Simulation summary

According to HSE06 hybrid DFT, Fr8HfZrTe8 (Amm2) has an energy of mixing from Fr4HfTe4 and Fr4ZrTe4 in the I-42m structure of 0.056 meV/atom.